According to HSE06, a Nb atom occupying a Ta lattice site (site 3 of 3) in Ta3WO6 [R3] (1 of 12 replaced) has a substitutional energy of -1.79 eV.
At the MS-B86bl level, Ta3MoC4 [Pm-3m] shows an average DOS within approximately ±0.4 eV of the Fermi level of 0.399 states/eV per atom.
According to HSE06, a Re atom occupying an Y lattice site in AlB2-type yttrium diboride [P6/mmm] (1 of 18 replaced) (remark: doubtful) has a substitutional energy of 0.83 eV.
According to PBEsol, a neutral vacant Sn site in MgGaSnN3 [Cc] (calculated in a cell of 36 atoms) has a cell spin magnetic moment of 3.942 μ_B and a highest spin moment of any atom of 0.759 μ_B.
According to HSE06+D3, HfZrS3Se [C2/m] has a calculated electronic band gap of 1.47 eV.
At the PBEsol level, Hg5BiTe6 [P1] (near configuration) shows a pair interaction energy E_int (negative values indicate attraction) of -0.384 eV.
At the r2SCAN level, a K atom occupying an Y lattice site (8-fold site) in Y5Ge3 [P63/mcm] (1 of 20 replaced) shows an a-axis length of 8.522 angstrom, a c of 6.486 angstrom, a mean distance between the dopant and its 8 nearest neighbours of 3.218 angstrom and an atomic volume change ΔΩ/Ω0 of 1.285 %.
At the revTPSS level, a Sb atom occupying a Se lattice site (site 4 of 7) in HfSn3SSe7 [P3m1] (1 of 21 replaced) (remark: doubtful: the moment doesn't fit the electron count, so bands are partly filled on this k-mesh) shows a calculated gap between the highest occupied and lowest unoccupied levels of 0.000 eV.
At the r²SCAN+D3(BJ)-ATM level, Ca5Au2(001) [C2/c] (slab thickness = 11.4 Å) shows an electron work function of 2.88 eV.
At the HSE06 level, Se substituting for Te in ScAgTe2 [P-3m1] (12.5% Se) shows a calculated max. energy gap near EF of 0.944 eV and a calculated gap between the highest occupied and lowest unoccupied levels of 0.944 eV.
According to MS-PBEl, a (010) film of Ge9C (about 8 Å thick) has an ionisation energy of 4.60 eV.
At the MS2 level, Ca3AuIn3Si2 [P-62m] (remark: doubtful: it includes the strain energy of another functional's geometry) shows an E_f of -0.49 eV per atom.
According to r2SCAN, a Mo atom occupying a Ta lattice site in TaNb5C3 [R3] (1 of 4 replaced) has an average DOS within approximately ±0.4 eV of the Fermi level of 0.382 states/eV per atom.
At the OFR2 level, a Cd atom occupying a Ge lattice site in thortveitite-type indium digermanate (1 of 6 replaced) shows a cell spin magnetic moment of 2 μ_B and a highest spin moment of any atom of 0.574 μ_B.
According to r²SCAN+D3(BJ)-ATM, FrSeO2F [P21/m] has a hole effective mass (harmonic mean over directions) of 3.354 mₑ.
According to EV93, the (100) surface of ZrPd5Ag2 [I4/mmm] (6.0 Å film) has an average DOS within approximately ±0.2 eV of the Fermi level of 0.509 states/eV per atom.
At the EAM (force field) level, CoPd2Ni [R3m] shows a volume per atom of 13.2 Å³/atom.
According to r²SCAN-L, Sb substituting for Pb (site 3 of 5) in Pb5SnS2Te4 [Pm] (1 in 10) (remark: doubtful: it includes the strain energy of another functional's geometry) has a substitutional energy of 1.66 eV.
According to MACE-MPA-0 (machine-learned potential), Au2SbTe [R-3m] has an E_f of -0.07 eV per atom.
At the r2SCAN level, PbSn2S3 [P-1] shows an a-axis length of 3.915 angstrom, a cell parameter along the b axis of 8.803 angstrom and a c of 10.19 angstrom.
According to HSE06, Pt7Ag2 [P-31m] (remark: doubtful: it includes the strain energy of another functional's geometry) has an E_f of 0.00 eV per atom.
At the r2SCAN level, the (010) surface of Ag2GaS3 [Cc] (17.9 Å film) shows an electron work function of 6.16 eV.
At the PBEsol level, Pu2TaRh9(0001) [P-3m1] (slab thickness = 6.8 Å) shows an average DOS within approximately ±0.2 eV of the Fermi level of 2.817 states/eV per atom.
At the PBEsol level, neutral Cu in an interstitial position in Mg4CdZnSe6 [P2/m] (calculated in a cell of 48 atoms) shows a calculated max. energy gap near EF of 0.717 eV and a calculated gap between the highest occupied and lowest unoccupied levels of 0.000 eV.